Calculated properties

HfSc3N4 (No. 221) was studied in WC (remark: doubtful: it includes the strain energy of another functional's geometry), where its energy of mixing from HfN and ScN in the Fm-3m structure equals -76.07 meV/atom.